Calculations on a surface Hf atom (bonded to 5 O and F, and to F of the adsorbate; 3.2 Å below the adsorbate-free surface's top heavy atom) beside reacted HF (split into F (on Hf) and H (on O)) on F-terminated amorphous HfO2 (6.7 F nm⁻²) (0.84 nm⁻² coverage) with HSE06 ΔSCF on r²SCAN+rVV10 geometries (remark: its lab check passed, but had no case like this; one small patch, and a learned potential made the glass; the surface is metastable, as it has a lower form; other products may be lower; less sure for a transition metal in a compound) yield a Hf 4f7/2 relative binding energy (substrate line set to zero) of 0.52 eV.